formula	symmetry	system	functional	remark	result	lab value
ZrTaTi<sub>2</sub>Si<sub>4</sub>	#25	pressure: 9 GPa	revTPSS	-	density of states within about 0.2 eV of the Fermi level 0.497 states/eV per atom	-
Zr<sub>3</sub>Ni<sub>3</sub>Sb<sub>4</sub>	#220	-	DFT (PBEsol)	without LO-TO splitting	top optical phonon 280 cm-1	-
GaVC2	P3m1	-	DFT (r2SCAN)	doubtful: it relaxed to a cell whose proportions differ from the given one's by over 8%	density of states within about 0.2 eV of the Fermi level 0.211 states/eV per atom	-
Sn<sub>2</sub>Si<sub>2</sub>CGe<sub>3</sub>	#160	-	PET-MAD-S 1.6 (machine-learned potential)	-	lowest optical phonon at the zone centre (negative if imaginary) 41.59 cm⁻¹	-
ordered Hg<sub>0.5</sub>Mg<sub>0.5</sub>Se	#156	-	PBE+D3	-	energy of formation -0.8 eV/atom	-
YAlN<sub>2</sub>	#123	-	DFT-LDA	-	hole mass (harmonic mean over directions) 0.232 m_e	-
AlBP<sub>2</sub>	#164	pressure: 0.5 GPa	PBE+D3(BJ)	-	volume 14 Å³/atom	-
In<sub>3</sub>Al<sub>2</sub>GaP<sub>3</sub>As<sub>3</sub>	#8	uniaxial [001] strain of -3%	PET-OMat-S (machine-learned potential)	-	energy relative to the unstrained cell 6.602 meV/atom; uniaxial stress, positive in tension -2.769 GPa	-
ordered HgS<sub>0.8</sub>Te<sub>0.2</sub>	#119	-	DFT (PBEsol)	-	volume 27 Å³/atom	-
NaZnHBr<sub>2</sub>	#47	pressure: 10 GPa	HSE06@PBE	-	calculated band gap 2.5 eV	-
Li<sub>4</sub>CuCoO<sub>4</sub>	#10	-1% equibiaxial strain in (001)	DFT (PBE)	-	lattice constant a 5.230 Å; lattice constant b 2.784 Å; lattice constant c 6.714 Å; density 3.772 g/cm³; mean distance to the nearest neighbour 1.932 Å; shortest distance from Co to its first shell of neighbours 1.889 Å	-
TiWCN	#160	pressure: 3 GPa	DFT (PBE)	-	density of states within about 0.2 eV of the Fermi level 0.335 states/eV per atom; mean Fermi velocity 6.188 10⁵ m/s	-
ordered In<sub>0.25</sub>Ga<sub>0.75</sub>P<sub>0.25</sub>As<sub>0.75</sub>	#6	uniaxial [010] strain of -1.5%	DFT (PBEsol)	-	lattice constant a 7.033 Å; lattice constant b 3.973 Å; lattice constant c 7.046 Å; density 5.197 g/cm³; mean distance to the nearest neighbour 2.430 Å; shortest distance from In to its first shell of neighbours 2.522 Å	-
GeSi<sub>3</sub>C<sub>3</sub>Sn	#160	-	vdW-DF-cx	-	calculated band gap 0.0 eV	-
NbCrCSi	#160	pressure: 6 GPa	DFT (PBE)	-	net moment 0.2 μB/atom	-
GST124 (GeSb<sub>2</sub>Te<sub>4</sub>)	#160	-	rev-vdW-DF2	-	lattice constant a 4.282 Å; lattice constant c 41.23 Å; density 6.289 g/cm³; mean distance to the nearest neighbour 2.993 Å; shortest distance from Te to its first shell of neighbours 2.853 Å; longest distance from Te to its first shell of neighbours 3.252 Å	GeSb2Te4 (stable, layered, R-3m): density 6.467 g/cm³ (calculated from lattice parameters)